Relaxed structures from a DFT study of these cases:
- C on O's site with added F near the interface of amorphous HfO2 on amorphous In2O3
- C on O's site near the interface of amorphous HfO2 on amorphous In2O3

They can include metastable forms and reference structures, such as a clean host or a free molecule. Learned potentials proposed many of the starting structures, and made any amorphous part.

A periodic cell (CHf40In52O157, charge +5, net moment 1 μB), relaxed in r2SCAN:
250
Lattice="11 0 0 0 11 0 0 0 26.2338" pbc="T T T"
O 9.496 6.925 0.213
Hf 7.757 8.086 0.244
In 2.015 5.448 0.328
O 5.827 9.42 0.276
O 10.928 4.473 0.385
Hf 5.832 5.303 0.38
O 4.074 6.264 0.425
In 9.757 0.148 0.634
O 1.08 0.816 0.596
O 7.731 0.97 0.736
In 4.158 8.252 0.956
O 2.698 3.553 1.101
O 2.46 9.498 1.173
In 5.864 0.24 1.497
O 8.576 9.463 1.531
In 0.714 2.818 1.615
O 6.823 6.906 1.59
O 3.869 1.153 1.658
In 0.538 8.474 1.768
O 9.927 1.735 2.046
In 10.148 5.647 1.981
O 1.665 6.723 2.013
In 8.006 2.784 2.088
O 5.527 4.59 2.245
In 2.202 0.181 2.506
O 6.158 1.966 2.682
In 4.235 2.996 2.805
O 8.5 4.7 2.812
O 0.503 4.449 3.047
O 4.468 7.707 3.014
O 10.162 7.465 3.077
O 0.493 10.045 3.215
In 6.838 5.847 3.363
In 7.976 9.121 3.434
O 6.064 10.178 3.421
O 1.42 1.883 3.478
In 2.956 6.378 3.545
In 10.251 1.175 4.09
O 8.309 2.163 4.149
O 3.357 4.511 4.359
O 7.803 7.396 4.493
O 3.066 10.517 4.512
In 6.558 1.017 4.647
In 4.637 9.049 4.629
O 4.523 2.12 4.741
In 1.327 3.675 4.792
O 8.45 10.623 4.788
In 10.306 6.816 5.011
O 2.61 7.771 5.162
In 1.268 9.547 5.167
O 6.558 4.988 5.268
O 10.498 2.858 5.453
In 8.502 3.603 5.666
O 0.033 0.197 5.787
In 4.989 3.781 5.941
O 0.88 5.602 5.863
In 3.416 0.947 6.104
O 9.099 5.612 6.19
O 5.331 7.901 6.241
O 10.771 8.49 6.224
O 6.801 2.495 6.336
O 5.447 10.884 6.324
In 7.14 6.699 6.401
In 9.282 9.974 6.532
O 1.935 2.536 6.594
In 2.673 6.481 6.829
O 2.305 10.293 7.233
In 0.033 1.752 7.311
O 4.25 5.13 7.401
O 7.946 8.497 7.387
O 4.267 2.169 7.64
In 10.604 5.107 7.646
O 9.462 3.241 7.742
In 5.91 9.303 7.745
In 6.167 1.468 7.998
C 2.883 9.449 8.04
O 2.287 8.281 8.157
O 1.705 5.243 8.342
O 10.088 10.983 8.267
In 2.826 3.434 8.459
O 7.475 5.633 8.452
O 10.501 7.032 8.687
In 0.15 9.059 8.742
O 3.897 9.771 8.706
O 6.928 10.824 8.948
O 5.774 7.68 9.123
In 5.498 5.413 9.232
In 8.317 7.445 9.235
O 1.25 2.156 9.321
O 6.404 3.093 9.323
In 8.39 3.81 9.501
O 10.341 4.655 9.887
O 9.453 9.108 10.014
In 8.694 0.078 10.064
O 3.969 4.153 10.128
In 1.016 6.11 10.078
O 1.289 9.823 10.394
In 2.041 0.679 10.604
O 9.238 2.024 10.631
In 0.145 3.052 11.029
O 2.994 7.25 11.02
In 5.13 8.04 11.03
In 5.309 2.726 11.12
O 7.639 7.534 11.218
O 7.562 4.307 11.431
O 5.455 6.001 11.391
O 3.705 1.416 11.461
O 0.149 7.17 11.593
O 1.518 4.731 11.651
O 6.63 1.375 11.981
In 3.531 5.371 11.979
In 1.671 8.554 12.04
In 9.365 8.37 12.05
O 8.548 10.398 12.185
O 1.033 1.558 12.36
In 8.221 2.683 12.502
In 7.328 5.996 12.604
O 10.161 3.66 12.89
O 5.511 8.903 12.866
O 4.505 3.665 12.995
In 10.922 5.563 13.023
In 6.617 10.629 13.082
In 2.858 2.36 13.24
O 10.994 9.089 13.346
O 9.21 6.771 13.477
O 2.976 9.077 13.51
In 9.903 10.785 13.795
O 3.739 6.105 14.02
O 9.133 1.646 14.071
O 1.532 3.826 14.229
O 7.086 3.397 14.26
O 6.398 6.024 14.447
O 3.59 0.99 14.602
Hf 10.974 2.655 14.662
Hf 4.381 8.08 14.669
O 8.743 9.253 14.74
O 0.628 6.353 14.809
In 2.124 10.456 14.795
Hf 5.339 4.261 14.853
O 0.413 0.606 15.041
O 6.78 0.368 15.061
Hf 10.341 7.957 15.287
Hf 2.342 5.479 15.505
O 6.132 8.45 15.527
Hf 7.841 2.187 15.729
O 9.582 3.63 15.717
O 1.109 8.86 15.717
O 3.525 3.825 15.852
O 3.76 9.727 16.053
Hf 4.825 0.615 16.24
O 5.814 2.566 16.332
O 9.06 6.484 16.255
O 3.299 7.168 16.256
Hf 7.022 6.843 16.369
Hf 7.966 9.988 16.499
O 9.093 0.739 16.556
O 0.814 2.44 16.616
O 5.653 5.317 16.672
O 9.883 9.147 16.98
Hf 9.27 4.75 17.365
O 1.734 5.035 17.368
Hf 2.263 8.554 17.354
Hf 0.013 0.806 17.48
O 6.212 10.766 17.461
O 3.537 1.141 17.628
O 7.968 3.193 17.568
O 7.453 8.36 17.646
Hf 2.498 3.102 17.681
O 1.354 10.369 17.942
Hf 6.173 3.98 18.05
O 0.689 7.441 18.057
O 7.54 5.63 18.243
O 4.325 3.432 18.548
O 10.565 4.471 18.782
O 8.475 10.27 18.838
O 9.982 1.587 19.047
O 1.418 1.671 18.972
Hf 10.081 8.617 18.955
Hf 6.52 9.681 19.135
O 3.136 9.053 19.171
Hf 1.197 5.817 19.333
Hf 2.86 0.142 19.421
O 5.763 7.882 19.436
O 2.075 3.883 19.64
O 3.123 6.255 19.567
O 8.98 7.256 19.85
O 4.921 10.757 19.894
O 6.072 4.452 20.094
Hf 0.168 2.941 20.156
Hf 7.079 6.414 20.213
O 10.514 9.988 20.334
Hf 8.892 0.566 20.458
Hf 4.057 3.672 20.535
O 0.427 7.495 20.544
Hf 3.977 7.668 20.515
O 7.185 1.807 20.62
O 3.622 1.704 20.811
O 7.155 10.249 21.073
O 0.249 4.93 21.171
O 8.398 5.124 21.224
O 1.924 10.743 21.244
O 9.553 2.463 21.386
Hf 5.602 0.784 21.529
O 5.42 6.616 21.477
Hf 9.851 6.531 21.8
Hf 0.836 9.103 21.772
Hf 7.432 3.5 21.859
O 1.069 2.455 21.986
O 3.164 4.701 21.985
O 7.76 7.569 21.99
O 2.736 8.094 22.046
O 5.351 2.852 22.164
O 9.291 0.111 22.413
O 9.995 8.493 22.628
O 4.255 10.92 22.741
Hf 2.499 1.095 22.817
Hf 8.044 9.521 22.902
Hf 1.304 4.434 22.97
O 6.438 4.801 23.201
O 0.686 6.485 23.157
Hf 10.232 1.753 23.306
Hf 6.378 6.835 23.36
O 6.782 0.36 23.555
O 8.249 2.889 23.594
Hf 4.429 4.381 23.628
O 6.143 8.873 23.62
O 2.995 2.808 23.836
O 9.259 6.202 23.816
O 4.456 6.462 23.845
O 0.84 0.571 23.854
O 1.13 9.014 23.859
O 10.808 3.61 24.014
Hf 2.585 7.319 23.995
O 2.485 5.194 24.488
Hf 5.053 10.344 24.543
Hf 10.467 7.768 24.676
O 8.614 8.913 24.785
O 3.18 0.432 24.879
O 9.345 1.13 25.043
O 3.493 8.898 25.038
Hf 7.397 1.777 25.108
In 9.31 4.605 25.151
O 6.803 6.597 25.347
O 4.984 3.818 25.503
Hf 1.694 10.22 25.477
O 5.504 1.075 25.656
O 1.248 7.246 25.653
In 3.594 2.193 25.943
O 7.703 3.709 26.23
O 10.861 9.435 26.221

A periodic cell (CHf40In52O157, charge +6), relaxed in HSE06:
250
Lattice="11 0 0 0 11 0 0 0 26.2338" pbc="T T T"
O 7.731 3.681 0.011
O 10.865 9.426 0.033
O 9.488 6.91 0.236
In 2.025 5.429 0.336
Hf 7.768 8.062 0.267
O 5.807 9.426 0.305
O 10.937 4.452 0.394
Hf 5.817 5.307 0.398
O 4.073 6.269 0.439
O 1.089 0.817 0.618
In 9.738 0.117 0.651
O 7.73 0.952 0.758
In 4.146 8.254 0.942
O 2.703 3.534 1.114
O 2.466 9.499 1.177
In 5.858 0.245 1.505
In 0.719 2.797 1.612
O 6.814 6.887 1.611
O 8.55 9.443 1.579
O 3.874 1.156 1.69
In 0.58 8.439 1.775
In 10.156 5.61 1.98
O 1.713 6.695 2.019
O 9.931 1.701 2.059
In 8.024 2.757 2.091
O 5.507 4.601 2.276
In 2.195 0.179 2.501
O 6.178 1.962 2.7
In 4.256 2.992 2.799
O 8.508 4.67 2.814
O 0.492 4.401 3.044
O 4.445 7.749 3.009
O 10.243 7.394 3.067
O 0.55 9.993 3.227
In 6.88 5.829 3.361
O 1.401 1.864 3.497
In 2.989 6.392 3.548
In 7.909 9.162 3.468
O 6.032 10.212 3.451
In 10.275 1.227 4.101
O 8.329 2.165 4.173
O 3.327 4.55 4.405
O 7.881 7.398 4.477
In 4.606 9.065 4.611
O 3.07 10.537 4.553
In 6.557 1.053 4.664
O 4.52 2.176 4.743
In 1.321 3.688 4.792
O 8.374 10.617 4.857
In 10.265 6.83 5.006
O 2.624 7.766 5.186
In 1.271 9.563 5.175
O 6.517 5.068 5.274
O 10.505 2.879 5.482
In 8.513 3.607 5.681
O 0.002 0.208 5.776
In 4.968 3.846 5.936
O 0.833 5.611 5.88
In 3.429 0.996 6.101
O 9.082 5.611 6.196
O 5.417 8.016 6.203
O 10.762 8.5 6.178
O 6.792 2.569 6.322
In 7.153 6.751 6.381
O 5.456 10.989 6.384
In 9.3 9.974 6.533
O 1.921 2.54 6.604
In 2.594 6.483 6.831
O 2.307 10.345 7.232
In 0.035 1.755 7.311
O 4.224 5.213 7.39
O 7.964 8.51 7.403
O 4.272 2.272 7.603
In 10.578 5.125 7.653
In 5.931 9.36 7.744
O 9.468 3.25 7.759
In 6.156 1.52 7.966
C 2.857 9.483 8.023
O 2.222 8.339 8.139
O 10.115 10.967 8.264
O 1.675 5.251 8.354
In 2.814 3.458 8.47
O 7.449 5.667 8.458
O 10.497 7.067 8.691
O 3.884 9.758 8.677
In 0.141 9.087 8.807
O 6.965 10.889 8.9
O 5.778 7.749 9.132
In 5.478 5.474 9.216
In 8.308 7.466 9.238
O 1.254 2.178 9.324
O 6.41 3.094 9.319
In 8.373 3.817 9.509
O 10.314 4.67 9.881
O 9.434 9.137 10.033
In 8.673 0.092 10.089
O 3.983 4.192 10.102
In 0.98 6.117 10.083
O 1.299 9.867 10.409
In 2.044 0.718 10.62
O 9.24 2.027 10.626
In 0.135 3.078 11.029
O 2.97 7.282 11.023
In 5.067 8.065 11.015
In 5.324 2.765 11.118
O 7.68 7.496 11.208
O 3.712 1.467 11.429
O 7.531 4.282 11.437
O 5.438 6.039 11.358
O 1.509 4.761 11.636
O 0.139 7.188 11.587
O 6.63 1.38 11.95
In 3.524 5.398 11.97
In 1.637 8.574 12.047
In 9.346 8.377 12.069
O 8.522 10.397 12.203
O 1.063 1.613 12.32
In 8.221 2.669 12.505
In 7.321 5.988 12.582
O 5.456 8.968 12.801
O 10.155 3.676 12.881
O 4.493 3.696 12.977
In 10.914 5.576 13.026
In 6.588 10.654 13.073
In 2.87 2.372 13.24
O 10.958 9.095 13.338
O 9.206 6.766 13.468
O 2.931 9.158 13.477
In 9.866 10.767 13.841
O 3.691 6.169 13.984
O 9.146 1.645 14.064
O 7.069 3.299 14.247
O 1.536 3.825 14.216
O 6.449 5.907 14.424
O 3.595 1.005 14.599
Hf 10.972 2.665 14.661
Hf 4.296 8.115 14.654
O 0.621 6.345 14.808
O 8.738 9.233 14.768
In 2.112 10.485 14.816
Hf 5.361 4.205 14.855
O 0.417 0.626 14.992
O 6.788 0.341 15.057
Hf 10.325 7.935 15.301
O 6.075 8.361 15.429
Hf 2.344 5.478 15.499
Hf 7.852 2.164 15.739
O 9.567 3.609 15.729
O 1.082 8.881 15.722
O 3.527 3.831 15.84
O 3.737 9.74 16.047
Hf 4.822 0.617 16.249
O 3.263 7.186 16.242
O 5.816 2.551 16.335
O 9.039 6.459 16.253
Hf 6.995 6.821 16.333
Hf 7.979 9.978 16.527
O 9.12 0.717 16.554
O 0.821 2.437 16.608
O 5.653 5.289 16.653
O 9.845 9.069 17.008
Hf 9.252 4.741 17.376
O 1.74 5.034 17.364
Hf 2.239 8.565 17.363
Hf 0.019 0.83 17.509
O 6.22 10.778 17.459
O 3.522 1.133 17.627
O 7.954 3.183 17.569
O 7.349 8.358 17.603
Hf 2.498 3.108 17.683
O 1.325 10.367 17.966
Hf 6.166 3.975 18.057
O 0.694 7.439 18.078
O 7.522 5.618 18.246
O 4.321 3.421 18.557
O 10.562 4.467 18.785
O 8.468 10.238 18.845
O 1.418 1.681 18.974
Hf 10.09 8.603 18.991
O 9.98 1.578 19.066
Hf 6.506 9.678 19.136
O 3.139 9.057 19.167
Hf 1.195 5.81 19.339
Hf 2.856 0.143 19.437
O 5.76 7.889 19.482
O 2.071 3.884 19.643
O 3.112 6.262 19.584
O 8.955 7.259 19.858
O 4.92 10.763 19.9
O 6.061 4.444 20.099
Hf 0.164 2.942 20.173
Hf 7.067 6.406 20.228
O 10.503 9.984 20.364
Hf 8.89 0.548 20.48
Hf 4.05 3.666 20.545
Hf 3.967 7.67 20.532
O 0.401 7.492 20.558
O 7.188 1.8 20.654
O 3.617 1.696 20.823
O 7.153 10.243 21.082
O 0.241 4.92 21.18
O 8.384 5.117 21.239
O 1.922 10.733 21.257
O 9.564 2.432 21.401
Hf 5.602 0.776 21.537
O 5.406 6.607 21.492
Hf 9.837 6.524 21.819
Hf 0.823 9.098 21.798
Hf 7.414 3.497 21.881
O 1.072 2.453 22.001
O 3.154 4.679 22.002
O 7.753 7.548 22.021
O 2.718 8.092 22.058
O 5.342 2.849 22.168
O 9.279 0.094 22.435
O 9.985 8.474 22.653
Hf 2.503 1.094 22.824
O 4.258 10.927 22.759
Hf 8.034 9.507 22.924
Hf 1.295 4.426 22.98
O 6.423 4.792 23.222
O 0.687 6.478 23.163
Hf 10.229 1.732 23.32
Hf 6.351 6.828 23.375
O 6.778 0.34 23.583
O 8.242 2.863 23.603
Hf 4.414 4.371 23.646
O 6.138 8.864 23.64
O 9.28 6.173 23.843
O 0.846 0.556 23.859
O 2.998 2.795 23.86
O 4.435 6.449 23.858
O 1.111 8.998 23.885
O 10.803 3.587 24.023
Hf 2.566 7.31 24.007
O 2.473 5.181 24.5
Hf 5.048 10.339 24.558
Hf 10.461 7.747 24.695
O 8.613 8.896 24.811
O 3.181 0.428 24.901
O 3.477 8.896 25.043
O 9.348 1.11 25.067
Hf 7.405 1.756 25.122
In 9.321 4.573 25.16
O 6.786 6.597 25.368
O 4.978 3.818 25.526
Hf 1.685 10.224 25.486
O 5.505 1.072 25.677
O 1.24 7.223 25.672
In 3.602 2.186 25.953

A periodic cell (CHf40In52O157, charge +5, net moment 1 μB), relaxed in HSE06:
250
Lattice="11 0 0 0 11 0 0 0 26.2338" pbc="T T T"
O 10.871 9.425 0.021
O 9.501 6.918 0.24
In 2.046 5.427 0.34
Hf 7.78 8.056 0.278
O 5.801 9.411 0.305
O 10.947 4.452 0.375
Hf 5.824 5.301 0.374
O 4.087 6.269 0.4
In 9.732 0.088 0.647
O 1.127 0.814 0.594
O 7.736 0.92 0.737
In 4.16 8.228 0.987
O 2.713 3.525 1.093
O 2.48 9.477 1.168
In 5.856 0.231 1.497
In 0.734 2.785 1.585
O 6.789 6.89 1.605
O 8.531 9.428 1.617
O 3.877 1.145 1.679
In 0.583 8.395 1.742
O 9.951 1.688 2.018
In 10.153 5.579 1.975
O 1.744 6.674 2.03
In 8.035 2.733 2.068
O 5.518 4.578 2.232
In 2.194 0.164 2.476
O 6.192 1.949 2.674
In 4.259 2.995 2.775
O 8.489 4.651 2.789
O 0.469 4.349 3.031
O 10.266 7.355 3.045
O 4.404 7.71 3.05
O 0.533 9.984 3.158
In 6.857 5.808 3.347
O 5.971 10.195 3.441
O 1.412 1.847 3.485
In 7.853 9.15 3.507
In 2.916 6.394 3.654
In 10.323 1.237 4.071
O 8.367 2.097 4.129
O 3.3 4.497 4.366
O 7.893 7.351 4.464
In 6.56 1.03 4.646
In 4.549 9.043 4.641
O 3.007 10.508 4.591
O 4.55 2.179 4.693
In 1.301 3.687 4.809
In 10.18 6.786 4.992
O 8.225 10.544 4.973
In 1.19 9.511 5.108
O 6.442 5.051 5.236
O 2.581 7.783 5.252
O 10.502 2.859 5.5
O 10.951 0.159 5.726
In 8.489 3.528 5.664
O 0.783 5.602 5.82
In 4.897 3.886 5.944
In 3.437 1.051 6.005
O 10.704 8.456 6.111
O 9.006 5.518 6.15
O 5.457 8.026 6.17
O 6.784 2.507 6.265
In 7.118 6.694 6.376
O 5.386 10.966 6.418
O 1.89 2.416 6.588
In 9.291 9.932 6.591
In 2.39 6.524 6.983
In -0.001 1.702 7.318
O 4.122 5.314 7.355
O 7.931 8.453 7.41
O 4.316 2.414 7.492
O 1.814 10.11 7.542
In 10.483 5.026 7.625
In 5.984 9.344 7.712
O 9.395 3.182 7.765
In 6.137 1.484 7.931
C 2.868 10.618 7.913
O 1.488 4.908 8.289
O 10.089 10.985 8.253
O 7.257 5.716 8.429
In 2.804 3.359 8.522
O 10.297 6.921 8.582
O 1.888 7.615 8.66
In 0.312 8.96 8.889
O 3.503 10.752 8.937
O 6.992 10.851 8.861
O 5.401 7.929 9.127
In 5.279 5.696 9.152
In 8.37 7.395 9.203
O 6.457 2.914 9.347
O 1.26 2.098 9.382
In 8.322 3.768 9.532
In 0.985 6.125 9.929
In 8.741 0.067 10.02
O 10.205 4.645 9.959
O 9.506 9.099 9.965
O 4.005 4.228 10.071
O 1.192 9.905 10.615
In 2.073 0.688 10.731
O 9.25 1.99 10.658
In 0.142 3.074 11.015
In 5.375 2.828 11.133
O 7.616 7.559 11.132
In 5.131 8.113 11.131
O 5.461 6.057 11.333
O 3.122 7.364 11.283
O 3.709 1.574 11.474
O 7.436 4.229 11.451
O 0.163 7.197 11.494
O 1.522 4.804 11.559
O 6.614 1.4 12.04
In 3.537 5.421 11.979
In 9.37 8.361 11.99
In 1.656 8.544 12.121
O 8.564 10.375 12.168
O 1.055 1.66 12.435
In 8.241 2.662 12.513
In 7.319 5.995 12.527
O 10.164 3.687 12.884
In 10.928 5.597 12.932
O 5.527 8.982 12.925
O 4.529 3.75 12.988
In 6.658 10.669 13.107
In 2.918 2.413 13.275
O 9.184 6.74 13.354
O 10.94 9.021 13.379
O 2.962 9.183 13.549
In 9.9 10.752 13.8
O 3.773 6.142 14.047
O 9.166 1.627 14.064
O 1.566 3.861 14.205
O 7.101 3.355 14.272
O 6.49 5.975 14.416
O 3.619 1.039 14.645
Hf 0.015 2.653 14.604
O 0.646 6.377 14.727
Hf 4.337 8.128 14.688
Hf 5.384 4.28 14.845
O 8.744 9.244 14.776
In 2.149 10.517 14.867
O 0.41 0.597 15.019
O 6.817 0.364 15.093
Hf 10.37 7.966 15.283
Hf 2.349 5.495 15.483
O 6.09 8.399 15.534
Hf 7.882 2.186 15.735
O 9.625 3.597 15.719
O 1.12 8.879 15.731
O 3.552 3.859 15.848
O 3.765 9.758 16.098
O 9.093 6.473 16.23
Hf 4.863 0.637 16.268
Hf 7.046 6.843 16.337
O 3.272 7.194 16.261
O 5.848 2.569 16.359
Hf 8.009 9.999 16.534
O 9.129 0.739 16.577
O 0.877 2.426 16.573
O 5.689 5.326 16.655
O 9.904 9.133 17.001
Hf 9.302 4.746 17.345
O 1.733 5.045 17.352
Hf 2.264 8.568 17.373
Hf 0.047 0.834 17.477
O 6.243 10.766 17.481
O 7.995 3.206 17.561
O 7.459 8.357 17.64
O 3.573 1.162 17.655
Hf 2.524 3.125 17.665
O 1.382 10.396 17.94
Hf 6.198 3.99 18.039
O 0.699 7.45 18.085
O 7.567 5.628 18.235
O 4.343 3.465 18.547
O 10.581 4.466 18.784
O 8.491 10.252 18.857
O 1.439 1.692 18.961
Hf 10.084 8.607 18.973
O 10.011 1.573 19.061
Hf 6.535 9.668 19.141
O 3.144 9.059 19.188
Hf 1.208 5.814 19.334
Hf 2.878 0.151 19.423
O 5.777 7.875 19.457
O 2.093 3.891 19.635
O 3.124 6.271 19.578
O 8.983 7.25 19.873
O 4.94 10.747 19.905
O 6.099 4.439 20.093
Hf 0.188 2.94 20.159
Hf 7.094 6.401 20.215
O 10.53 9.974 20.35
Hf 8.917 0.552 20.471
Hf 4.072 3.667 20.531
Hf 3.988 7.67 20.528
O 7.209 1.793 20.649
O 0.422 7.484 20.566
O 3.642 1.698 20.811
O 7.172 10.238 21.085
O 0.262 4.918 21.179
O 8.405 5.116 21.242
O 1.939 10.735 21.252
O 9.586 2.432 21.396
Hf 5.622 0.769 21.531
O 5.433 6.604 21.481
Hf 9.86 6.521 21.814
Hf 0.844 9.094 21.789
Hf 7.434 3.493 21.869
O 1.093 2.448 21.991
O 3.174 4.676 21.993
O 7.772 7.549 22.019
O 2.739 8.086 22.06
O 5.364 2.846 22.161
O 9.303 0.087 22.426
O 10.003 8.472 22.653
Hf 2.519 1.086 22.813
O 4.278 10.923 22.753
Hf 8.051 9.504 22.921
Hf 1.315 4.42 22.973
O 6.443 4.786 23.218
O 0.703 6.47 23.17
Hf 10.248 1.723 23.312
Hf 6.374 6.822 23.368
O 6.798 0.329 23.578
O 8.26 2.854 23.594
Hf 4.433 4.365 23.633
O 6.15 8.857 23.632
O 0.863 0.547 23.846
O 3.011 2.792 23.848
O 9.294 6.169 23.843
O 4.455 6.442 23.844
O 1.126 8.988 23.881
O 10.824 3.577 24.014
Hf 2.584 7.304 24.009
O 2.49 5.177 24.497
Hf 5.055 10.321 24.556
Hf 10.47 7.742 24.692
O 8.62 8.894 24.815
O 3.193 0.418 24.884
O 3.489 8.891 25.034
O 9.366 1.101 25.059
Hf 7.419 1.74 25.108
In 9.333 4.554 25.14
O 6.815 6.59 25.36
O 4.99 3.805 25.511
Hf 1.704 10.211 25.48
O 5.513 1.06 25.665
O 1.249 7.224 25.683
In 3.611 2.174 25.939
O 7.747 3.661 26.226

A periodic cell (CFHf40In52O157, charge +5), relaxed in r2SCAN:
251
Lattice="11 0 0 0 11 0 0 0 26.2338" pbc="T T T"
O 7.771 3.837 -0.002
O 10.906 9.527 0.021
O 9.573 7.117 0.174
Hf 7.764 8.173 0.161
Hf 5.777 5.314 0.253
In 1.885 5.655 0.424
O 5.888 9.438 0.357
O 0.025 4.58 0.505
O 4.054 6.279 0.488
In 9.829 0.238 0.649
O 1.096 0.897 0.632
O 7.75 0.96 0.77
O 2.773 3.67 1.055
In 4.147 8.25 1.056
O 2.745 9.737 1.087
In 5.834 0.314 1.5
In 0.808 2.925 1.47
O 8.725 9.381 1.629
O 3.929 1.288 1.693
O 6.944 7.094 1.773
In 7.968 2.858 1.905
In 10.768 8.3 1.853
O 9.918 1.964 2.002
O 1.562 7.205 1.95
O 5.718 4.432 2.061
In 2.212 0.18 2.451
In 4.262 3.052 2.798
O 6.354 1.94 2.888
O 1.111 4.784 3.081
O 4.324 7.508 3.074
In 7.46 8.777 3.185
O 0.322 10.17 3.152
O 8.402 4.381 3.287
O 1.526 1.999 3.357
In 6.712 5.679 3.372
O 5.819 10.128 3.397
In 2.548 6.37 3.562
O 9.852 7.367 3.572
In 10.234 5.312 3.776
In 10.504 1.343 3.905
O 3.603 4.506 4.334
O 2.939 10.489 4.395
O 7.011 7.271 4.631
In 4.361 8.905 4.614
In 6.407 0.808 4.687
O 4.418 1.966 4.703
O 8.543 1.31 4.829
O 10.462 3.334 4.804
In 1.618 3.624 4.814
O 8.142 9.604 4.984
O 2.387 7.841 5.129
In 1.087 9.535 5.053
O 6.571 4.701 5.31
In 8.999 7.689 5.549
In 8.425 3.448 5.556
O 0.115 0.502 5.719
O 1.277 5.478 5.849
O 9.306 5.616 5.842
In 3.287 0.836 6.047
In 4.94 3.57 5.959
In 9.191 10.764 6.213
O 6.718 2.286 6.328
O 4.762 7.77 6.383
O 10.544 8.902 6.375
O 5.276 10.711 6.378
O 1.844 2.532 6.638
In 6.39 6.362 6.57
In 2.885 6.538 6.831
F 2.116 10.36 6.912
In 10.754 5.13 7.319
O 7.642 7.98 7.287
O 4.543 5.148 7.355
In 0.104 1.711 7.528
O 9.575 3.213 7.464
O 4.16 2.099 7.583
In 5.738 9.101 7.771
In 6.014 1.252 7.975
O 9.834 0.109 8.188
O 2.275 8.037 8.302
O 1.811 5.219 8.38
O 7.431 5.358 8.404
In 10.861 9.042 8.437
In 2.764 3.348 8.527
O 10.423 6.927 8.513
C 2.657 9.124 8.863
O 6.803 10.595 8.904
In 8.286 7.225 9.139
O 5.637 7.436 9.087
O 3.836 9.527 9.072
O 6.409 2.792 9.292
In 8.405 3.612 9.331
O 1.663 9.855 9.313
O 1.244 2.027 9.383
In 5.56 5.189 9.371
O 10.302 4.531 9.71
O 9.37 9.017 9.882
In 0.864 6.103 9.993
O 3.98 3.974 10.123
In 8.524 10.951 10.076
O 9.233 1.896 10.548
In 1.941 0.511 10.753
In 0.105 3.065 11.001
In 5.007 7.974 10.973
In 5.301 2.523 11.142
O 7.597 7.363 11.075
O 7.39 4.121 11.248
O 2.902 7.276 11.16
O 5.337 5.931 11.383
O 3.619 1.318 11.501
O 1.424 4.732 11.56
O 0.046 7.125 11.571
O 0.77 10.155 11.701
O 6.684 1.176 11.915
In 3.426 5.25 11.906
In 9.238 8.203 12.067
O 8.586 10.24 12.184
O 0.953 1.73 12.434
In 8.198 2.604 12.438
In 1.526 8.344 12.42
In 7.232 5.796 12.48
O 10.063 3.622 12.809
O 5.572 8.823 12.778
O 4.504 3.562 12.92
In 10.821 5.498 13.061
In 10.428 10.919 13.137
In 6.701 10.515 13.174
In 2.851 2.327 13.315
O 9.004 6.489 13.331
O 10.64 8.848 13.617
O 3.047 8.91 13.652
O 9.181 1.49 13.942
O 3.676 5.846 13.954
O 7.092 3.488 14.141
O 1.451 3.845 14.209
O 6.174 6.224 14.231
Hf 4.545 7.726 14.456
O 3.736 0.958 14.584
Hf 10.964 2.558 14.612
O 0.666 6.463 14.68
O 0.561 0.548 14.819
Hf 5.283 4.301 14.798
In 2.308 10.426 14.876
O 6.847 0.351 15.081
O 8.414 8.688 15.157
Hf 2.272 5.481 15.485
Hf 10.412 8.029 15.48
Hf 7.861 2.239 15.633
O 9.573 3.609 15.63
O 5.859 8.444 15.658
O 3.502 3.83 15.803
O 1.201 8.912 15.78
O 3.297 7.159 16.125
O 5.827 2.632 16.237
Hf 7.221 7.087 16.213
Hf 4.861 0.649 16.321
O 9.263 6.456 16.305
O 3.694 9.938 16.426
O 9.148 0.872 16.519
O 5.848 5.405 16.483
O 0.811 2.335 16.561
Hf 8.065 10.112 16.569
O 10.03 9.462 17.053
Hf 9.299 4.722 17.332
O 1.656 5.04 17.332
Hf 2.403 8.573 17.361
Hf 10.989 0.756 17.537
O 7.944 3.207 17.494
O 6.312 10.862 17.499
O 3.583 1.302 17.679
Hf 2.469 3.108 17.668
O 7.508 8.428 17.675
Hf 6.189 4.1 17.941
O 0.686 7.478 18.019
O 1.387 10.359 18.042
O 7.616 5.683 18.193
O 4.291 3.688 18.433
O 10.555 4.487 18.797
O 8.5 10.328 18.896
O 1.394 1.698 18.968
Hf 10.178 8.696 18.997
O 9.976 1.626 19.064
Hf 6.547 9.733 19.162
Hf 1.171 5.86 19.311
O 3.138 9.026 19.256
Hf 2.84 0.174 19.386
O 5.784 7.938 19.479
O 2.044 3.918 19.613
O 3.144 6.211 19.57
O 9.044 7.322 19.849
O 4.899 10.821 19.788
O 6.105 4.543 19.991
Hf 7.143 6.466 20.136
Hf 0.168 2.99 20.165
Hf 4.037 3.871 20.437
O 10.573 10.074 20.366
Hf 8.87 0.657 20.494
O 0.478 7.575 20.528
Hf 4.003 7.637 20.53
O 7.175 1.895 20.599
O 3.653 1.843 20.655
O 7.098 10.372 21.1
O 0.25 5.01 21.16
Hf 5.479 0.963 21.332
O 8.39 5.225 21.265
O 2.01 10.822 21.274
O 9.544 2.56 21.376
O 5.478 6.58 21.486
Hf 7.423 3.579 21.844
Hf 9.866 6.623 21.819
Hf 0.899 9.173 21.769
O 1.056 2.538 22.027
O 3.125 4.792 21.973
O 7.782 7.676 21.959
O 2.795 8.126 22.049
O 5.311 3.017 22.055
O 9.284 0.207 22.43
O 10.034 8.599 22.619
O 4.386 0.131 22.766
Hf 2.465 1.158 22.872
Hf 8.034 9.612 22.912
Hf 1.275 4.531 23
O 0.669 6.57 23.146
Hf 10.216 1.873 23.33
O 6.482 4.81 23.274
Hf 6.478 6.838 23.327
O 8.152 2.772 23.503
Hf 4.425 4.439 23.561
O 6.153 8.854 23.658
O 6.935 0.241 23.821
O 3.007 2.875 23.842
O 9.226 6.346 23.847
O 1.21 9.12 23.827
O 0.817 0.677 23.881
O 4.541 6.476 23.895
O 10.711 3.77 24.02
Hf 2.654 7.362 23.988
O 2.477 5.273 24.503
Hf 5.085 10.375 24.548
Hf 10.512 7.92 24.641
O 8.658 9.062 24.796
O 3.172 0.465 24.866
O 3.578 8.914 25.012
O 9.407 1.293 25.123
Hf 7.425 1.775 25.085
O 5.021 3.836 25.434
In 9.452 4.909 25.403
O 6.858 6.642 25.405
Hf 1.77 10.179 25.55
O 1.309 7.392 25.571
O 5.496 1.133 25.696
In 3.601 2.252 25.919
